First-principles data

Task: estimate the r²SCAN result for Ta2Cd3ZnN6 [C2/m] (remark: doubtful: the cell and its end members may not have kept one structure).
Answer: excess enthalpy over a mechanical mixture of C2/m Cd2TaN3 and C2/m Zn2TaN3 9.438 meV atom⁻¹